compound & case & method & remark & average length of the bonds undergoing the stretching vibration [Å] \\
\hline
amorphous SiO2 with 4.1 OH per nm² & band of the Si-O stretch of OH bonded to Si (mixed with the motion of the slab's own bonds; the lower in wavenumber of 2 such; 4 modes per cell) at the reacting site before the step O-H* + SiMe3(NEt2) → O-SiMe2(NEt2)* + CH4, 1.5 nm² cell & PBEsol & one small patch, and a learned potential made the glass & 1.632 \\